Computed values

AcRb2Te4U in P2/m, monoclinic by r²SCAN+rVV10 => field gradient Vzz (Ac) 5.60 ×10²¹ V/m², field gradient's asymmetry (Ac) 0.45